Calculated properties

Calculations on bismuth on the sulfur site (BiS) in TeS2 (tellurium disulfide) (space group C2) (1 in 16) with r²SCAN+D3(BJ) yield a substitutional energy of 0.38 eV. Calculations on tin on the tantalum site (SnTa) in L12 Rh3Ta (space group Pm-3m) (1 in 8) with WC (remark: doubtful: it includes the strain energy of another functional's geometry) yield a substitutional energy of 1.30 eV. Calculations on Ta substituting for Zr (site 3 of 3) in HfZr5P6 (space group C2/m) (1 in 15) with PBEsol yield a substitutional energy of 1.90 eV. Calculations on gallium on the aluminum site (GaAl) (next to 9 Al and 3 Cu) in Al4CoCu (space group P3m1) (1 in 16) with r²SCAN+rVV10 (remark: doubtful: it includes the strain energy of another functional's geometry) yield a substitutional energy of 0.18 eV. Calculations on sulfur on the oxygen site (SO) (site 1 of 2) in BaO8Rh4 (space group R-3m) (1 in 16) with HSE06 (remark: doubtful: it includes the strain energy of another functional's geometry) yield a substitutional energy of 0.91 eV. Calculations on gallium on the platinum site (GaPt) in Co3MnNi3Pt (space group Pmm2) (1 in 4) with PBEsol yield a substitutional energy of -0.76 eV. With r2SCAN, we obtain for aluminum on the zinc site (AlZn) in Cu2Sc3Zn3 (space group P-62m) (1 in 9) a substitutional energy of -0.32 eV. Calculations on Ta substituting for Ge in LiNbO3-type ZnGeO3 (space group R3c) (1 in 8) with SevenNet-0 (machine-learned potential) yield a substitutional energy of -3.63 eV. With HSE06, we obtain for titanium on the scandium site (TiSc) in AsNbSc (space group P4/nmm) (1 in 8) a substitutional energy of 0.72 eV. Calculations on bromine on the sulfur site (BrS) in AuLaSTe (space group Pbcm) (1 in 8) with PBEsol yield a substitutional energy of 0.56 eV. With PBEsol, we obtain for erbium on the niobium site (ErNb) in NbO (niobium(II) oxide) (space group Pm-3m) (1 in 12) (remark: doubtful) a substitutional energy of -0.37 eV. Calculations on ruthenium on the iridium site (RuIr) in Ba2Ir3O9 (space group I23) (1 in 6) with vdW-DF (remark: doubtful: it includes the strain energy of another functional's geometry) yield a substitutional energy of -0.70 eV.